First-principles data

Within r²SCAN+D3(BJ), HfZrNbS6 in P312, trigonal is found to have a lattice constant a of 6.144 Å, a lattice constant c of 5.853 Å, a density of 4.816 g/cm³, a mean distance to the nearest neighbour of 2.500 Å and a mean spacing of the layers of 5.853 Å.
Within DFT-r2SCAN, Si5CGe4 in I-4, tetragonal is found to have a lattice constant a of 8.347 Å and a lattice constant c of 5.304 Å.
Within DFT-r2SCAN, Zr substituting for Mg in AlB2-type MgB2 in P6/mmm (4.17% Zr) is found to have a lattice constant a of 3.073 Å, a lattice constant c of 3.516 Å, a mean distance from the doped site to its 12 nearest neighbours of 2.503 Å and a change in volume per atom of 0.465 %.
Within DFT-r2SCAN, the S_N defect in In2Ga2NSb3 in C2, monoclinic (substitution level 1/4) is found to have a lattice constant a of 13.06 Å, a lattice constant b of 6.075 Å, a lattice constant c of 6.060 Å, a mean distance from the doped site to its 2 nearest neighbours of 2.425 Å and a change in volume per atom of 3.888 %.
The Sn_In defect (site 4 of 5) in In5Ga2PSb6 in R3m, rhombohedral (doped with 20% tin) was studied in DFT-PBEsol, where its lattice constant a equals 4.521 Å, its lattice constant c equals 75.58 Å, its mean distance from the doped site to its 4 nearest neighbours equals 2.709 Å and its change in volume per atom equals 1.047 %.
A (10-10) surface slab of VNi3 (thickness t ≈ 8 Å) was studied in DFT-PBEsol, where its lattice constant a equals 4.099 Å, its lattice constant b equals 4.927 Å, its mean distance to the nearest neighbour equals 2.391 Å and its height between the outermost atoms equals 6.838 Å.
The Zn_Ag defect in Mo5Ag2 in I4/mmm, tetragonal (doped with 25% zinc) was studied in DFT-r2SCAN, where its lattice constant a equals 3.149 Å, its mean distance from the doped site to its 14 nearest neighbours equals 2.964 Å and its change in volume per atom equals -1.264 %.
The S_O defect (site 1 of 3) in FeSeO3F in P21/c, monoclinic (substitution level 1/24) was studied in DFT-r2SCAN (remark: not the ground state), where its lattice constant a equals 5.012 Å, its lattice constant b equals 5.231 Å, its lattice constant c equals 12.52 Å, its mean distance from the doped site to its 2 nearest neighbours equals 2.222 Å and its change in volume per atom equals 2.272 %.
Within DFT-r2SCAN, Ba6PtNi in P-31c, trigonal is found to have a lattice constant a of 7.800 Å, a lattice constant c of 14.89 Å, a density of 4.561 g/cm³, a mean distance to the nearest neighbour of 3.148 Å and a shortest distance between two atoms of 3.147 Å.
Bi2Fe4SO8 in Pm, monoclinic (pair in the close arrangement) was studied in DFT-r2SCAN (remark: not the ground state), where its lattice constant a equals 8.001 Å, its lattice constant b equals 6.283 Å, its lattice constant c equals 8.308 Å and its shortest distance between the two S atoms equals 2.887 Å.
Within DFT-r2SCAN, the Cl_S defect (site 1 of 5) in CdZn5S5Se in Cm, monoclinic (substitution level 1/15) is found to have a lattice constant a of 6.718 Å, a lattice constant b of 3.879 Å, a lattice constant c of 19.67 Å, a mean distance from the doped site to its 4 nearest neighbours of 2.638 Å and a change in volume per atom of 1.084 %.
Within DFT-r2SCAN, the Bi_Ta defect (site 4 of 4) in a sheet of Ta4WSe10 (substitution level 1/8) is found to have a lattice constant a of 3.493 Å, a lattice constant b of 15.32 Å, a height between the outermost atoms of 3.397 Å, a mean distance from the doped site to its 6 nearest neighbours of 2.845 Å and a change in area per atom of 3.896 %.
Within DFT-r2SCAN, Rh substituting for Zn in chalcopyrite ZnGeP2 in I-42d (10% Rh) is found to have a lattice constant a of 5.472 Å, a lattice constant c of 10.59 Å, a mean distance from the doped site to its 4 nearest neighbours of 2.268 Å and a change in volume per atom of -0.348 %.
Within DFT-r2SCAN, TaNb3AsP3 in Cm, monoclinic is found to have a lattice constant a of 15.30 Å, a lattice constant b of 3.373 Å and a lattice constant c of 12.00 Å.
Within DFT-r2SCAN, the Re_Zr defect in scheelite-type zirconium silicate (substitution level 1/8) is found to have a lattice constant a of 4.734 Å, a lattice constant c of 10.45 Å, a mean distance from the doped site to its 8 nearest neighbours of 2.169 Å and a change in volume per atom of -1.034 %.
Within DFT-HSE06, the Zr_Sn defect in stannite-type CZTS (substitution level 1/4) is found to have a lattice constant a of 5.452 Å, a lattice constant c of 10.89 Å, a mean distance from the doped site to its 4 nearest neighbours of 2.423 Å and a change in volume per atom of 0.201 %.
Within DFT-PBEsol, the Sc_Sr defect in BaSrTiNbO6 in F-43m, cubic (substitution level 1/4) is found to have a lattice constant a of 7.985 Å and a change in volume per atom of 0.068 %.
The Ir_Pt defect (next to 8 Pt and 4 Zn) in Pt5Pd2Zn in I4/mmm, tetragonal (substitution level 1/25) was studied in DFT-r2SCAN, where its lattice constant a equals 3.890 Å, its lattice constant c equals 15.73 Å, its mean distance from the doped site to its 12 nearest neighbours equals 2.723 Å and its change in volume per atom equals -0.173 %.
Within DFT-r2SCAN, Au substituting for Ta in M-YTaO4 in C2/c (1 in 4) is found to have a lattice constant a of 6.913 Å, a lattice constant b of 10.89 Å, a lattice constant c of 5.062 Å, a mean distance from the doped site to its 4 nearest neighbours of 1.993 Å and a change in volume per atom of 0.365 %.
The Co_Rh defect in Sr3Au2Rh2Ge4 in C2/m, monoclinic (substitution level 1/6) was studied in DFT-r2SCAN, where its lattice constant a equals 6.182 Å, its lattice constant b equals 25.40 Å, its lattice constant c equals 4.339 Å, its mean distance from the doped site to its 4 nearest neighbours equals 2.393 Å and its change in volume per atom equals 0.016 %.
Within DFT-r2SCAN, stannite copper cadmium tin sulfide in I-42m, tetragonal is found to have a lattice constant a of 5.587 Å and a lattice constant c of 10.87 Å. As measured, it has a = 5.586, c = 10.834 Å (stannite, 300 K).
Within DFT-r2SCAN, Br substituting for F (site 1 of 2) in Fr2KCdF6 in I4/m (1 in 18) is found to have a lattice constant a of 6.683 Å, a lattice constant c of 9.672 Å, a mean distance from the doped site to its nearest neighbour of 2.629 Å and a change in volume per atom of 4.819 %.
Within DFT-r2SCAN, CrRh2 in Cmcm, orthorhombic is found to have a lattice constant a of 2.668 Å, a lattice constant b of 13.74 Å, a lattice constant c of 4.231 Å, a density of 11.04 g/cm³, a mean distance to the nearest neighbour of 2.604 Å and a shortest distance between two atoms of 2.591 Å.
Within DFT-r2SCAN, FrRbO4 in C2/m, monoclinic is found to have a lattice constant a of 7.817 Å, a lattice constant b of 4.320 Å and a lattice constant c of 8.457 Å.